Crystal & Symmetry & System & Functional & Remark & Result \\
\hline
Cd$_2$HgS$_3$ & Cmc2$_1$, #36 & - & rev-vdW-DF2 & - & calculated bandgap energy 0.47 eV \\
CNbTa$_3$ & C2/m, #12 & - & PBEsol & - & elastic Debye temperature θ$_D$ 339.1 K \\
ordered Ga$_{0.8}$Al$_{0.2}$As$_{0.2}$Sb$_{0.8}$ & R3m, #160 & Ge at the Ga position (Ge$_{\mathrm{Ga}}$) (site 4 of 4), Ge doping level: 8.33% & OFR2 & - & electronic DOS in a window of about ±0.4 eV centered on the Fermi energy 0.142 states/eV per atom \\
NbW$_8$(100) surface & I4/mmm, #139 & film thickness 9.5 Å & HSE12 & doubtful: it includes the strain energy of another functional's geometry & surface energy γ 4.68 J/m2 \\